First-principles data

When the ligand transfer F* + TiCl4 → Cl* + TiFCl3, which hands Cl to a top La atom (originally bonded to 9 F; already with 2 Cl in place of as many F) on (0001) facet of LaF3 (in-plane supercell area: 1.33 nm2) is calculated with r²SCAN+rVV10 (remark: other bonds change too), the Bader charge of the reacting F atom at the transition state is -0.66 e, the Bader charge of the reacting Ti atom at the transition state is 2.13 e and the Bader charge of the reacting Cl atom at the transition state is -0.74 e.
We ran r²SCAN+rVV10 on the etch step *Ga + *OH + HF(g) + H2O(g) → *Ga-F + H2O(g) + H2O(g) (HF turning OH into H2O, with H2O as the proton's relay) on hydroxylated β-Ga2O3(010) with 5.8 terminal and 5.8 bridging OH per nm² (lateral cell size: 1.37 nm²) (remark: the saddle covers only a later part of the step; charges from the smooth valence density) and found that its Bader charge of the reacting F atom at the transition state is -0.79 e.
When the ligand transfer F* + SiCl(CH3)3 → Cl* + SiF(CH3)3, which hands Cl to a top Hf atom (originally bonded to 6 F) on a-HfF4 (in-plane supercell area: 1.39 nm2) is calculated with r²SCAN+rVV10 (remark: one site of one small amorphous model), the Bader charge of the reacting F atom at the transition state is -0.78 e, the Bader charge of the reacting Hf atom at the transition state is 2.85 e, the Bader charge of the reacting Si atom at the transition state is 2.90 e and the Bader charge of the reacting Cl atom at the transition state is -0.65 e.
When the etch step *TaF3 + *F → TaF4(g) (the Ta is an adatom, and takes F from the terrace) on Ta(110) with 0.8 F/nm² on the terrace (in-plane supercell area: 1.23 nm2) is calculated with r²SCAN+rVV10, the Bader charge of the reacting F atom at the transition state is -0.80 e.